Simulation summary

Q: What does B3LYP-D4/C-PCM give for the second transition state in the aqueous cleavage of the Si-O bond of Si(CH3)2(OH)-OSiH3 (a cluster model of a low-k organosilicate) by F⁻ (3 further explicit waters, etchant at 1 mol/L, associative path; at this point: Si-O breaks)?
A: The Si-O distance (bond to the leaving group) is 2.291 Å and the magnitude of the imaginary frequency is 129 cm-1.